DFT results

BSi₂As (I4̄2d), (100) biaxial strain, ε = +1% by Hartree-Fock → volume 17.1 A^3/atom
SrCr2C2 (I4/mmm), +0.5% biaxial strain in the (001) plane by vdW-DF-cx → volume 13.8 A^3/atom
K₂PbF₆ (P3̄m1) by LDA → volume 14.4 A^3/atom
Mg₂SnZn₂O₅ (R3m) by LDA → volume 12.6 A^3/atom
CoAuIn4 (P4/mmm) by HSE06 → volume 21.4 A^3/atom
Pd₃PtAg₄ (C222) by PBEsol → volume 15.6 A^3/atom
Ba₂Sr₂AsSbBr₂ (P2/m) by vdW-DF3-opt1 → volume 36.7 A^3/atom
InSn (P4/mmm), 1 GPa by MACE-MPA-0 (machine-learned potential) (remark: doubtful: it relaxed to a cell whose proportions differ from the given one's by over 8%) → volume 26.7 A^3/atom
Al₅Ge (Cmmm) by r2SCAN → volume 16.3 A^3/atom
NiAl₂ (P2₁/m) by rVV10 → volume 13.7 A^3/atom
Fe₆Al₃V₂Si (Cmmm) by MACE-MPA-0 (machine-learned potential) → volume 11.4 A^3/atom
NaMgAsO4 (I-4) by HSE06 → volume 15.4 A^3/atom